First-principles data

- TaMoS4 [Pc]: r2SCAN+D3(BJ) lattice constant a 6.334 Å, length of lattice vector b 6.517 Å, c 5.633 Å, D_calc 6.058 g/cm3, mean nearest-neighbor separation 2.416 Å, angle β between the conventional lattice vectors a and c 107.2 °
- BaRhF6 [R-3m]: r2SCAN lattice constant a 7.470 Å, c 7.185 Å
- SrMg2WN4 [Pmn2_1]: r2SCAN lattice constant a 7.477 Å, length of lattice vector b 5.741 Å, c 5.478 Å
- Sn4Si3Ge5 [P3m1]: r2SCAN lattice constant a 4.191 Å, c 20.51 Å
- VMo2TaS8 [Imm2]: r2SCAN+D3(BJ) lattice constant a 3.217 Å, length of lattice vector b 24.51 Å, c 5.562 Å
- Ba2ScTaO6 [Amm2]: r2SCAN lattice constant a 8.306 Å, length of lattice vector b 5.817 Å, c 5.825 Å
- AlNbO4 [C2/c]: r2SCAN lattice constant a 6.283 Å, length of lattice vector b 10.16 Å, c 4.695 Å
- Tl4SiS4 [Cc], Tl-site Cd (site 1 of 4), sublattice concentration 1/16: HSE06 lattice constant a 13.31 Å, length of lattice vector b 11.41 Å, c 7.742 Å, average of the 9 shortest interatomic distances from the doping site 3.342 Å, change in cell volume per atom -0.374 %
- Au3Cu [Pm-3m], Cd substituting for Cu, 1 in 8: r2SCAN lattice constant a 4.032 Å, average of the 12 shortest interatomic distances from the doping site 2.903 Å, change in cell volume per atom 1.518 %
- Li2ClBr [I-42d], Cl-site S, sublattice concentration 1/8: r2SCAN lattice constant a 5.583 Å, c 11.55 Å, average of the 4 shortest interatomic distances from the doping site 2.445 Å, change in cell volume per atom 0.416 %
- SnGeSi4 [P3m1]: r2SCAN lattice constant a 4.000 Å, c 19.71 Å
- KBH4 [P4_2/nmc]: HSE06 lattice constant a 4.723 Å, c 6.627 Å, D_calc 1.212 g/cm3, mean nearest-neighbor separation 1.486 Å, minimum nearest-neighbour distance 1.225 Å [experiment: a = 4.684, c = 6.571 Å (low-temperature tetragonal, below 197 K); KBH4 (cubic, Fm-3m): density 1178 kg/m³ (298 K)]
- K2LiSb [Cmcm]: r2SCAN lattice constant a 10.54 Å, length of lattice vector b 8.635 Å, c 6.267 Å
- SrAl2S4 [Cccm]: r2SCAN lattice constant a 5.937 Å, length of lattice vector b 10.55 Å, c 10.59 Å
- La2BiTe [I4_1/amd]: r2SCAN lattice constant a 6.578 Å, c 13.16 Å
- Cs2LiMnO4 [Cmc2_1], Mn-site Re, sublattice concentration 1/4: HSE06 lattice constant a 5.936 Å, length of lattice vector b 12.48 Å, c 8.320 Å, average of the 4 shortest interatomic distances from the doping site 1.806 Å, change in cell volume per atom 2.059 %
- Sc2TeSe [R-3m]: r2SCAN lattice constant a 4.001 Å, c 19.78 Å
- ScO [R-3m]: r2SCAN lattice constant a 3.292 Å, c 18.18 Å, D_calc 3.559 g/cm3, mean nearest-neighbor separation 2.061 Å, minimum nearest-neighbour distance 2.032 Å
- Cs2CaZn2S4 [C2/m]: HSE06 lattice constant a 15.60 Å, length of lattice vector b 4.062 Å, c 8.096 Å, D_calc 3.855 g/cm3, mean nearest-neighbor separation 2.651 Å, angle β between the conventional lattice vectors a and c 108.5 °
- Ag2HgSiS2Se2 [C2]: r2SCAN lattice constant a 13.00 Å, length of lattice vector b 5.688 Å, c 5.725 Å
- Ga2Al3As2Sb3 [R3m], Al-site Sn (next to 3 As and 1 Sb), sublattice concentration 1/12: r2SCAN lattice constant a 4.257 Å, c 51.76 Å, average of the 4 shortest interatomic distances from the doping site 2.760 Å, change in cell volume per atom 1.607 %
- Rb2AgAsS4 [P-1], S-site Se (site 3 of 4), sublattice concentration 1/16: HSE06 lattice constant a 6.847 Å, length of lattice vector b 7.146 Å, c 11.28 Å, average of the 2 shortest interatomic distances from the doping site 2.506 Å, change in cell volume per atom 0.909 %
- GeBi2S2Te2 [R3m], Pb substituting for Bi (site 1 of 2), 1 in 8: r2SCAN+rVV10 lattice constant a 4.111 Å, c 40.15 Å, average of the 6 shortest interatomic distances from the doping site 3.054 Å, change in cell volume per atom -0.895 %
- Sn2GeSi3N8 [C2/m], Ge-site Ga, sublattice concentration 1/4: r2SCAN lattice constant a 10.06 Å, length of lattice vector b 5.884 Å, c 5.854 Å, average of the 6 shortest interatomic distances from the doping site 2.089 Å, change in cell volume per atom 0.156 %
- cubic NbC, C-site N, 6.25% N doping: PBEsol lattice constant a 4.445 Å, average of the 6 shortest interatomic distances from the doping site 2.283 Å, change in cell volume per atom -0.174 %
- Ti4AuC2Sb [P-6m2]: r2SCAN lattice constant a 3.147 Å, c 13.40 Å, D_calc 7.718 g/cm3, mean nearest-neighbor separation 2.322 Å, minimum nearest-neighbour distance 2.139 Å
- Mg5AgZn2 [Fmmm], Zn-site Al, sublattice concentration 1/8: r2SCAN lattice constant a 9.884 Å, length of lattice vector b 9.970 Å, c 12.71 Å, average of the 9 shortest interatomic distances from the doping site 2.813 Å, change in cell volume per atom 0.965 %
- Pt7Cu [Fm-3m], Pt-site Rh (next to 12 Pt), sublattice concentration 1/28: r2SCAN lattice constant a 7.796 Å, average of the 12 shortest interatomic distances from the doping site 2.738 Å, change in cell volume per atom -0.369 %
- InGa5As4Sb2 [P3m1], Ga-site Si (site 5 of 5), sublattice concentration 1/15: r2SCAN lattice constant a 4.183 Å, c 20.42 Å, average of the 4 shortest interatomic distances from the doping site 2.529 Å, change in cell volume per atom 0.191 %
- Co4SnSb12 [Im-3]: r2SCAN lattice constant a 9.136 Å
- GaPb11S2Te10 [P1]: PBEsol lattice constant a 8.853 Å, length of lattice vector b 8.943 Å, c 11.81 Å
- Ni9Ge2As [P4/mmm], In substituting for Ge, 1 in 8: r2SCAN lattice constant a 3.550 Å, c 10.66 Å, average of the 12 shortest interatomic distances from the doping site 2.583 Å, change in cell volume per atom 1.145 %